[r2SCAN+rVV10] clean (110) surface of tungsten, tetrakis(dimethylamido)hafnium adsorbed on a full inhibitor layer of pyrrole (bound by pyrrole → C4H4N* + ½ H2; 4.7 per nm²), less one molecule per cell,, 1.48 nm² surface unit cell: shortest N–H distance between the molecule and an inhibitor (N in the molecule, H in the inhibitor) = 2.40 Å, vertical position of the precursor's Hf atom relative to the topmost non-hydrogen atom of the unperturbed layer, positive above = 1.1 Å, sum of the Bader net atomic charges over the adsorbed molecule = -0.01 e